Computed values

Q: What does DFT (r2SCAN) give for monoclinic Sc6Ge2As3Te (C2/m)?
A: The calculated band gap with spin-orbit coupling is 0.00 eV.

Q: What does DFT (r2SCAN) give for orthorhombic Cr5WV6 (Cmmm)?
A: The calculated band gap with spin-orbit coupling is 0.00 eV.

Q: What does DFT (r2SCAN) give for tetragonal AuPd3La2As4 (P-4m2)?
A: The calculated band gap with spin-orbit coupling is 0.00 eV.

Q: What does DFT (r2SCAN) give for tetragonal AuPd3Y2Ge4 (P-4m2)?
A: The calculated band gap with spin-orbit coupling is 0.00 eV.

Task: estimate the hybrid DFT (HSE06) result for trigonal Sc3YC2Te2 (P3m1).
Answer: calculated band gap with spin-orbit coupling 0.00 eV

Q: What does DFT (r2SCAN) give for FeCo4Ir (P4/mmm)?
A: The calculated band gap with spin-orbit coupling is 0.00 eV.

Q: What does DFT (r2SCAN) give for tetragonal Zn8AuPt3 (I4/mmm)?
A: The calculated band gap with spin-orbit coupling is 0.00 eV.

Task: estimate the hybrid DFT (HSE06) result for monoclinic NbBiSe (C2/m).
Answer: calculated band gap with spin-orbit coupling 0.00 eV

Q: What does hybrid DFT (HSE06) give for tetragonal Ta2TeSe8 (I422)?
A: The calculated band gap with spin-orbit coupling is 0.00 eV.

Q: What does hybrid DFT (HSE06) give for Cs4Rb3KH8 (R-3m)?
A: The calculated band gap with spin-orbit coupling is 3.33 eV.

Task: estimate the DFT (r2SCAN) result for rhombohedral ZnIr3Y2 (R-3m).
Answer: calculated band gap with spin-orbit coupling 0.00 eV

Q: What does r2SCAN+rVV10 give for rhombohedral Po?
A: The calculated band gap with spin-orbit coupling is 0.00 eV.
As measured, Po (R-3m) has a band gap of 0 eV (β, simple rhombohedral, metallic, no gap).

Task: estimate the hybrid DFT (HSE06) result for monoclinic ReMgBa2N4 (P21/m).
Answer: calculated band gap with spin-orbit coupling 0.00 eV

Q: What does DFT (r2SCAN) give for monoclinic BiPt4Pd2 (C2/m)?
A: The calculated band gap with spin-orbit coupling is 0.00 eV.

Task: estimate the DFT (r2SCAN) result for tetragonal Sn4RuMn (I422).
Answer: calculated band gap with spin-orbit coupling 0.00 eV

Task: estimate the DFT (r2SCAN) result for monoclinic Ga3PtBa3 (C2/m).
Answer: calculated band gap with spin-orbit coupling 0.00 eV

Q: What does r2SCAN+rVV10 give for La5BiTe5 (C2/m)?
A: The calculated band gap with spin-orbit coupling is 0.00 eV.

Q: What does hybrid DFT (HSE06) give for cubic Cd3CaTl4F12 (Im-3m)?
A: The calculated band gap with spin-orbit coupling is 5.21 eV.

Task: estimate the DFT (r2SCAN) result for tetragonal InTi2Hf (P4/mmm).
Answer: calculated band gap with spin-orbit coupling 0.00 eV

Task: estimate the DFT (r2SCAN) result for hexagonal Ta5Ge3 (P63/mcm).
Answer: calculated band gap with spin-orbit coupling 0.00 eV
As measured, Ta5Ge3 (phase not stated) has a band gap of 0 eV (metallic, no gap).

Task: estimate the hybrid DFT (HSE06) result for hexagonal PdLaSb (P63/mmc).
Answer: calculated band gap with spin-orbit coupling 0.00 eV

Q: What does DFT (r2SCAN) give for tetragonal Pt3Rh (I4/mmm)?
A: The calculated band gap with spin-orbit coupling is 0.00 eV.

Task: estimate the hybrid DFT (HSE06) result for monoclinic BiRhMg4 (C2/c).
Answer: calculated band gap with spin-orbit coupling 0.00 eV

Q: What does DFT (r2SCAN) give for tetragonal PtPd4Sc5 (P4/mmm)?
A: The calculated band gap with spin-orbit coupling is 0.00 eV.

Task: estimate the hybrid DFT (HSE06) result for orthorhombic SnAcH (Cmcm).
Answer: calculated band gap with spin-orbit coupling 0.00 eV

Task: estimate the r2SCAN+rVV10 result for orthorhombic SnGaSr2Se5 (Cmc21).
Answer: calculated band gap with spin-orbit coupling 0.00 eV

Q: What does DFT (r2SCAN) give for hexagonal In3Ir2Mg3 (P-62m)?
A: The calculated band gap with spin-orbit coupling is 0.00 eV.

Task: estimate the r2SCAN+rVV10 result for monoclinic Ba6NSe2I3 (C2/m).
Answer: calculated band gap with spin-orbit coupling 0.00 eV

Task: estimate the DFT (r2SCAN) result for YbMg2FeH8 (P-3m1).
Answer: calculated band gap with spin-orbit coupling 0.00 eV

Task: estimate the DFT (r2SCAN) result for tetragonal IrNbZr2 (P4/mmm).
Answer: calculated band gap with spin-orbit coupling 0.00 eV

Task: estimate the DFT (r2SCAN) result for HfNb4Mn5 (P4/mmm).
Answer: calculated band gap with spin-orbit coupling 0.00 eV

Q: What does DFT (r2SCAN) give for rhombohedral RuNp3Rb2O12 (R-3m)?
A: The calculated band gap with spin-orbit coupling is 0.00 eV.